Calculated properties

Ca3GeO5 in P-43m, cubic was studied in BLYP, where its min. optical phonon freq. at Γ (imag. as negative) equals 120.6 cm-1, its relative permittivity ε_r (electronic contribution, averaged over directions) equals 3.501, its static refractive index n(0) averaged over directions equals 1.871 and its double refraction (n_e − n_o) equals 0.000. Within AM05, Pt4Ni6LiAu in I4/mmm, tetragonal is found to have a net spin moment of 0.4 μB/atom.